Simulation summary

crystal	symmetry	system	method	remark	result
As2GaIn	-	As knock-on, CuAu-ordered ZB, first shell 2 Ga and 2 In, 144 atoms per supercell, 0 K, recoil direction [-1 0.89 0.53], 12° off the closest bond, b = 0.5 Å from the Ga atom 2.4 Å downstream, single run, ER = 10.9 eV	r2SCAN molecular dynamics	-	potential energy increase ΔU with respect to the ideal lattice after 7.3 fs 0.98 eV; potential energy increase ΔU with respect to the ideal lattice after 9.52 fs 1.78 eV; potential energy increase ΔU with respect to the ideal lattice after 11.85 fs 2.90 eV; potential energy increase ΔU with respect to the ideal lattice after 20.59 fs 6.09 eV; potential energy increase ΔU with respect to the ideal lattice after 27.65 fs 3.99 eV; potential energy increase ΔU with respect to the ideal lattice after 40.87 fs 2.89 eV
S2W	-	S knock-on, 2H polytype, bonded to 3 W, 150-atom supercell at 0 K, r2SCAN+rVV10 lattice, recoil along [0.8 -1 0.2 -0.14], 60° off a bond direction, passing 1.4 Å from the S atom 2.8 Å ahead, single trajectory at 14.3 eV recoil	PBEsol on r2SCAN geometries	not checked against measurements	highest potential energy of any trajectory frame, referenced to the ideal crystal 10.79 eV
BN	-	N knock-on, hexagonal BN structure, atom with 3 B neighbours, 192 atoms at 0 K, lattice from r2SCAN+rVV10, recoil direction [-0.1 -0.52 0.62 1] (77° from a bond), passing 1.2 Å from the B atom 3.0 Å along the path, one run with a 24.8 eV recoil	HSE06 on r2SCAN geometries	not checked against measurements	highest potential energy of any trajectory frame, referenced to the ideal crystal 20.44 eV
N2OSi2	-	Si knock-on, sinoite-type lattice with c < b < a, bonded to 3 N, 1 O, 200-atom cell at 0 K, recoil direction about 3° from [010] and 31° from a bond to a neighbour, its line 0.9 Å off the N atom 1.5 Å ahead, one trajectory, recoil energy 51.4 eV	HSE06 on r2SCAN geometries	not checked against measurements	highest potential energy of any trajectory frame, referenced to the ideal crystal 39.54 eV
GaN	P6_3mc, No. 186	Ga knock-on, B4 (wurtzite) structure, knock-on atom with 4 bonds to N, 192-atom box at 0 K, knock-on direction [-0.73 1 -0.27 -0.28], 43° from aiming at a first neighbour, N atom at forward distance 3.6 Å and lateral offset 1.0 Å, one simulation with 61.6 eV initial kinetic energy	HSE06 on r2SCAN geometries	not checked against measurements	highest potential energy of any trajectory frame, referenced to the ideal crystal 47.71 eV